At the DFT-PBEsol level, a neutral vacancy on the Ge sublattice (V(Ge)) (site 1 of 5) in ordered Sn0.5Ge2.5N4 [Pm] (28-atom host supercell) shows a mean outward displacement of first-shell atoms from the defect site of -0.091 Å and a displacement d_max of the most displaced host atom of 0.243 Å. According to DFT (r2SCAN), a neutral vacancy on the Ge sublattice (V(Ge)) (next to 2 S and 2 Te) in ordered GeS0.25Te0.75 [Pm] (32-atom host supercell) has a mean outward displacement of first-shell atoms from the defect site of 0.259 Å and a displacement d_max of the most displaced host atom of 0.854 Å.